Simulation summary

## diamond(001)-2x1, H-covered except at the site, reaction NH2* → NH* + H* (decomposition of an adsorbed fragment; the group's H moves to a surface C atom that is bonded to its site) at the two atoms of one dimer (C-NH2 and bare C), 1.01 nm² cell
r2SCAN+rVV10 results
R(H-C) in the transition-state geometry, new bond: 1.42 angstrom
d(N–H) at the TS (bond cleaved): 1.32 angstrom
lower bound on ν_imag at the transition state: 2119 cm⁻¹

## parallel bilayer of H-WTe2 on GaS in AbbA BcB stacking, sites lettered from the bottom, anions in capitals, strained to a common lattice
LDA results
remark: not checked against measurements
VBM relative to the vacuum level above: -5.000 eV
conduction band minimum relative to the top vacuum level: -3.977 eV

## amorphous-phase In₂O₃, O atom (bonded to 3 In; to 4 In without the defect; 1.90 Å from the defect) at an O vacancy (charge 0; the missing O was bonded to 3 In; nearest metals In at 1.9 Å, In at 2.0 Å, In at 2.3 Å, In at 2.5 Å and In at 3.4 Å)
HSE06 on r2SCAN geometries results
remark: such values missed their lab check; a learned potential made the glass; it may ionize in a larger cell; includes a lasting rearrangement of the glass
C_Q (e²qQ/h) of ¹⁷O: 5.32 MHz

## MgO (Fm-3m), Na on Mg's site next to Ti on Mg's site, charge -1, spin 1, about C2v symmetry, nucleus: Na with 6 O at 2.21 to 2.23 Å, part of the defect, 2.96 Å from the atom with the most spin
PBEsol on HSE06 geometries results
remark: the isotropic part lacks core polarization
a_iso(²³Na): 0.23 MHz
b(²³Na) [A∥ = a + 2b]: 0.73 MHz

## polar orthorhombic (Pca21) ZrO2 with V on 3.12% of the cation sites and N on 1.56% of the anion sites, stress-free, one quasi-random Zr31VO63N cell
LDA results
remark: not checked against measurements
lattice parameter a: 5.215 angstrom
lattice constant b: 5.006 angstrom
cell length c: 5.025 angstrom

## Ce_Zn at the 180° domain wall parallel to (21-30) in hexagonal wurtzite ZnO, an IDB* with a kink every 2½ cells, whose step moves those kinks, charge +2, one defect per 89 Å² of wall
r2SCAN+rVV10 results
remark: not checked against measurements
intrinsic domain-wall motion barrier (no defect) for the same wall area: 0.491 eV

## amorphous phase of In-Ga-Zn-O with 1:4:1 cation stoichiometry, Ga atom (bonded to 5 O; 3.75 Å from the defect) at an O vacancy (charge 0; the missing O was bonded to 2 Ga and 1 Zn; nearest metals Zn at 1.3 Å, Ga at 1.5 Å, Ga at 2.9 Å, Ga at 3.2 Å and Ga at 3.3 Å)
r²SCAN results
remark: such values missed their lab check; a learned potential made the glass
⁷¹Ga quadrupolar coupling constant C_Q: 11.1 MHz
EFG tensor asymmetry: 0.24

## reaction HCOOH* → HCO* + OH* on Rh(211) precovered with 1.7 (MeCp) per nm², 1.78 nm² cell
rev-vdW-DF2 results
remark: not checked against measurements; the layer rearranges into a lower form than its reference; the layer has a lower arrangement that the search missed
ΔE of reaction with adsorbates at infinite separation: -0.59 eV

## non-crystalline Ga-Zn oxide of metal composition Ga:Zn = 2:1, Ga atom (bonded to 4 O; 3.96 Å from the defect) at an O vacancy (charge +2; the missing O was bonded to 2 Ga and 1 Zn; nearest metals Ga at 2.3 Å, Zn at 2.3 Å, Ga at 2.4 Å, Ga at 3.1 Å and Ga at 3.4 Å)
LAK on r2SCAN geometries results
remark: such values missed their lab check; a learned potential made the glass
⁷¹Ga quadrupolar coupling constant C_Q: -11.5 MHz

## gas-phase dissociative ionization e⁻ + Sn(iPr)(NMe2)2 → Sn(iPr)(NMe2) + NMe2⁺ (rearranged) + 2 e⁻
PBE0-D3(BJ)//ωB97X-D3(BJ) results
remark: not checked against measurements
0 K thermochemical threshold energy: 6.98 eV

## α-Al₂O₃, complex formed by a Ge dopant on an Al site and a F dopant on an O site (GeAl–FO), charge -1, spin 1/2, about C1 symmetry, nucleus: O with 3 Al at 1.77 to 1.87 Å, 2.72 Å from the atom with the most spin
PBEsol on HSE06 geometries results
remark: this charge is never the stable one
¹⁷O hyperfine coupling (Axx + Ayy + Azz)/3: -37.9 MHz
A_dip(¹⁷O) (A∥ = A_iso + 2A_dip): -5.06 MHz
quadrupolar coupling constant χ of oxygen-17: 3.16 MHz
integrated spin magnetization in the atom's Voronoi volume: 0.046 electrons

## low-k organosilicate glass (SiCOH) with a 1:3 CH3:Si ratio (Si₃₀C₁₀O₅₅H₃₀ supercell), reaction Si-O + H2S → Si-SH + H-O of one molecule with one Si-O bond, at one 1.63 Å bond picked for a low product, with the attacked Si bonded to 3 O and 1 C, and the leaving O to 2 Si at an angle of 151° to the bond
PBE0-D3(BJ) on r2SCAN+rVV10 geometries results
remark: the same calculation in r2SCAN+rVV10 missed its lab check on reaction energies; the glass is a bond-switching model
ΔrE relative to the infinitely separated molecule and glass, negative if exoergic: -0.14 eV

## clean AlN(10-10), surface Al atom (bonded to 3 N, and to Cl of the adsorbate; 0.1 Å above the adsorbate-free surface's top heavy atom; one of 5 alike) beside reacted TaCl5 (split into Cl4Ta (on Al and N) and Cl (on Al)), coverage 1.08 per nm²
r2SCAN ΔSCF on r2SCAN+rVV10 geometries results
remark: its lab check passed, but had no case like this; other products may be lower
Al 2p3/2 CLS relative to the substrate component: 1.10 eV
Al 2p3/2 initial-state shift vs. the substrate line: 1.00 eV
final-state relaxation term in BE(Al 2p3/2) − BE(substrate Al 2p3/2): 0.10 eV

## InP (F-43m), ordered alloy with Be on 1 of 8 In sites, neutral In7BeP8 cell of symmetry F-43m, in shear on (111) along [11-2], other stresses relaxed
HSE06 on r2SCAN geometries results
remark: not checked against measurements; earlier instabilities weren't tested
ideal shear strength (estimated at the r2SCAN peak strain): 5.39 GPa

## Si₄₀O₇₀ model of amorphous SiOₓ with x = 1.75, reaction Si-O + H2 → Si-H + H-O of one molecule with one Si-O bond, at one 1.61 Å bond picked as typical, with the attacked Si bonded to 4 O, and the leaving O to 2 Si at an angle of 123° to the bond, at the transition state
r2SCAN+rVV10 results
remark: the glass is a bond-switching model; the highest of 2 saddles
imaginary vibrational frequency with the remaining glass atoms frozen: 917 cm⁻¹
distance between the attacked Si and the leaving O: 1.77 angstrom
internuclear distance r between the target silicon and the molecule's hydrogen atom that attacks it: 1.66 angstrom
distance of the transferred hydrogen from the incoming molecule's attacking hydrogen: 1.26 angstrom
distance d(O–H) between the leaving and transferred atoms: 1.08 angstrom

## Si(100)-(2×1) slab with one OH at the same end of every dimer in a row and one H at the opposite end, surface Si atom (bonded to O and 2 Si, and to O of the adsorbate; 1.4 Å below the adsorbate-free surface's top heavy atom) beside reacted HCHO (inserted into a surface Si-Si bond), coverage 0.85 per nm²
HSE06 ΔSCF on r2SCAN+rVV10 geometries results
remark: the surface is metastable, as it has a lower form; other products may be lower
Si 2p3/2 core-level binding energy (CLBE, from the surface's pre-adsorption vacuum level, aligned to one measured peak): 105.34 eV
Si 2p3/2 CLS relative to the substrate component: 1.66 eV

## IrSi (Pnma), Ru migration by the interstitial mechanism, axes b < a < c
RPBE on r2SCAN geometries results
remark: not checked against measurements
migration energy along [010]: 1.84 eV
3D migration barrier: 2.43 eV
solution energy at the highest saddle point, relative to bulk Ru: 3.89 eV

## non-crystalline In-Ga oxide of metal composition In:Ga = 1:2, O atom (bonded to 2 In and 1 Ga; 3.03 Å from the defect) at interstitial H (charge -1; as H on metal; nearest metals Ga at 1.6 Å, In at 2.5 Å, Ga at 2.7 Å, Ga at 2.8 Å and In at 3.5 Å)
r²SCAN results
remark: such values missed their lab check; a learned potential made the glass; usually not the lowest form at this charge; includes a lasting rearrangement of the glass
C_Q (e²qQ/h) of ¹⁷O: 4.00 MHz
EFG tensor asymmetry: 0.73

## HfO₂(001) (monoclinic, clean surface), surface Hf atom (bonded to 4 O, and to O of the adsorbate; 0.8 Å below the adsorbate-free surface's top heavy atom) beside intact adsorbed HCOOH, coverage 0.95 per nm²
r2SCAN on r2SCAN+rVV10 geometries results
remark: the surface is metastable, as it has a lower form; at best metastable, as a reacted form is lower; a bond of the surface opens
ground-state q_Bader(Hf): 2.56 e
QTAIM charge of Hf in the presence of the core hole, including the hole's charge: 2.71 e

## a single Fe adatom on Zr(0001)
transition-state theory on r2SCAN+rVV10 with PBEsol's prefactor results
remark: this method missed its lab check on barriers; the adatom is metastable, as it's lower once it enters or rearranges the surface; functionals disagree on its spin; the slab's magnetism may be an artefact
hopping rate per path in the easiest direction at 25 °C: 2.3e+10 s⁻¹
hopping rate per path in the easiest direction at 100 °C: 6.3e+10 s⁻¹

## gaseous P(OH)(OiPr)2⁺, doublet, cation of: hydroxydiisopropoxyphosphine
ωB97X-D3(BJ) results
zero-point vibrational energy (ZPVE): 5.833 eV

## amorphous In-Ga-Zn oxide (In:Ga:Zn = 2:1:3), Ga atom (neighbours O at 1.82, 1.82, 1.87 and 1.91 Å; nearest metal Ga at 2.89 Å; 2.25 Å from the defect) at interstitial H (charge +1; as a hydroxyl; nearest metals Ga at 2.2 Å, Zn at 2.4 Å, Zn at 2.6 Å, Ga at 2.9 Å and In at 2.9 Å)
r²SCAN results
remark: not checked against measurements; a learned potential made the glass; without the cell's charged background, about 0.2 eV higher per unit of positive charge; with the core hole its sign may differ
Ga 1s binding energy shift without final-state effects, relative to the Ga average in the defect-free film: 0.31 eV
initial-state chemical shift of the Ga 1s XPS binding energy from the same atom's defect-free value: 0.44 eV

## wurtzite GaN, complex formed by a Li dopant on a Ga site and a Fe dopant on a Ga site (LiGa–FeGa), charge -2, spin 5/2, about Cs symmetry, nucleus: Li with 4 N at 2.03 to 2.08 Å, part of the defect, 3.13 Å from the atom with the most spin
r2SCAN on HSE06 geometries results
⁷Li isotropic hyperfine coupling constant: 0.54 MHz
lithium-7 axial hyperfine parameter (A∥ − a_iso)/2: 0.94 MHz
nuclear quadrupole coupling constant of lithium-7: -0.06 MHz
integrated spin magnetization in the atom's Voronoi volume: 0.011 electrons

## Ge(100)-(2×1), with one SH and one H on each dimer, and every SH on the same side of the row, surface S atom (bonded to Ge, and to Al of the adsorbate; 0.1 Å below the adsorbate-free surface's top heavy atom) beside the adsorbed product of the step S-H* + AlMe3 → S-AlMe2* + CH4, coverage 0.78 per nm²
HSE06 ΔSCF on r2SCAN+rVV10 geometries results
remark: its lab check passed, but had no case like this; the product may have lower forms
S 2p3/2 core-level binding energy (CLBE, from the surface's pre-adsorption vacuum level, aligned to one measured peak): 165.98 eV

## antiparallel bilayer of CdI₂-structured ZnI₂ translating from AbC AcB to AbC BaC stacking, sites lettered from the bottom, anions in capitals
LDA results
remark: the same calculation in r2SCAN+rVV10 missed its lab check
width of a shear stacking boundary according to the Frenkel-Kontorova model: 3.11 nm

## the gas-phase dissociative electron attachment e⁻ + MgCp2(OH2) → MgCp2⁻ + H2O
r2SCAN-D4//ωB97X-D3(BJ) results
remark: not checked against measurements
0 K thermochemical threshold energy: 0.51 eV

## interstitial H at the coincidence interface of Al-terminated θ-CuAl2(001) with Ti(0001), one solute atom per 1.08 nm², matched at 3:15 surface cells, rotated by 15°, Ti strained by 0.1% and -3.6%
r²SCAN results
remark: this method missed its lab check; an idealized interface, with no sites tried inside the Ti; the partner has distorted; the host has moments that may be an artifact; the interface was relaxed in a higher electronic state; the conductor would break within itself first; the fracture surfaces are metastable
ΔW_sep per solute atom (Rice-Wang), solute on the CuAl₂ fracture surface, negative for embrittlement: 0.48 eV

## bilayer of α-In2Se3-type Al2Te3 (fourfold side down) sliding from AbBcA BaAcB to AbBcA CbBaC stacking, sites lettered from the bottom, anions in capitals
optB86b-vdW results
remark: not checked against measurements; rough, as the gap is nearly or fully closed; sensitive to the choice of valence shells
interlayer binding energy (in AbBcA BaAcB stacking): 19.57 meV/Å²
peak interlayer shear stress (out of AbBcA BaAcB stacking): 294 MPa

## dissociation of adsorbed cyclo[CH(SiH₃)CHCHCHCH] into adsorbed Cp and adsorbed SiH₃ on Mo/Si-terminated tetragonal MoSi₂(110)
harmonic transition-state theory on r2SCAN+rVV10//rev-vdW-DF2 results
remark: the same calculation in rev-vdW-DF2 missed its lab check on barriers; the barrier may be far too high, as the path may not begin at the reactant's lowest pose
200 °C forward rate constant, log10(k/s⁻¹): 1.5
300 °C forward rate constant, log10(k/s⁻¹): 3.6
400 °C forward rate constant, log10(k/s⁻¹): 5.1
base-10 logarithm of the per-site reverse rate constant in s⁻¹ at 300 °C and unit coverages: 6.4
log10 of the reaction probability per incident gas molecule at 300 °C: 0.0

## bare, distorted (100) surface of cubic TaN, surface Ta atom (bonded to H and 4 N, and to Si of the adsorbate; 0.5 Å below the adsorbate-free surface's top heavy atom; one of 2 alike) beside reacted SiH3 (split into SiH (on N and Ta) and 2 × H (on Ta)), coverage 0.65 per nm²
r2SCAN on r2SCAN+rVV10 geometries results
remark: the thin slab distorts; the surface is metastable, as it has a lower form; other products may be lower
ground-state q_Bader(Ta): 1.49 e
QTAIM charge of Ta in the presence of the core hole, including the hole's charge: 0.88 e

## the gas-phase dissociative ionization e⁻ + SiMe3(hfac) → SiMe3⁺ + hfac + 2 e⁻, hfac: hexafluoroacetylacetonato
B2GP-PLYP-D3(BJ)//ωB97X-D3(BJ) results
remark: not checked against measurements
0 K thermochemical threshold energy: 10.92 eV

## wurtzite ZnO, complex formed by a N dopant on an O site and a Ga dopant on a Zn site (NO–GaZn), charge +1, spin 1/2, about Cs symmetry, nucleus: Ga with 3 O at 1.87 to 1.88 Å and 1 N at 1.89 Å, part of the defect, 1.89 Å from the atom with the most spin
r2SCAN on HSE06 geometries results
remark: the isotropic part lacks core polarization; in a test radical the isotropic part was over 25% off the all-electron value
isotropic hf interaction constant a of ⁶⁹Ga: -106 MHz
Ga-69 dipolar hyperfine constant A_dip (A∥ = A_iso + 2A_dip): 2.35 MHz